We ran PBEsol on Bi replacing Ge (site 5 of 5) in ordered Si0.5Ge2.5N4 (space group Pm) (1 in 10) (remark: doubtful) and found that its cell spin magnetic moment is 0.485 μ_B and its highest spin magnetic moment among all atomic sites is 0.085 μ_B.